Simulation summary

| formula | space group | theory | remark | result |
|---|---|---|---|---|
| GeHfMg4O8 | F-43m | r²SCAN | doubtful | directional harmonic mean hole mass ⟨1/mh*⟩⁻¹ 2.842 m₀ |
| B3 zinc monoxide | - | PBEsol | - | ω_max(Γ) of the simulation cell 529.4 cm^-1 |